DFT results

Task: estimate the r2SCAN on r2SCAN+rVV10 geometries result for a surface N atom (bonded to H and Si, and to Si of the adsorbate; donating an H bond to N; level with the adsorbate-free surface's top heavy atom) beside the adsorbed product of the step N-SiH(NMe2)2* + N2H4 → N-SiH(NMe2)(NHNH2)* + HNMe2 (earlier: SiH(NMe2)3 binds at N-H and loses NMe2 as HNMe2) on β-Si<sub>3</sub>N<sub>4</sub>(0001) (6.0 NH<sub>2</sub>/nm², 6.0 NH/nm²) (coverage 0.67 × 10¹⁴ cm⁻²) (remark: the product may have lower forms).
Answer: atoms-in-molecules (AIM) charge on N in the ground state -2.03 e and net Bader charge of the core-ionized nitrogen atom, core-hole charge included -1.59 e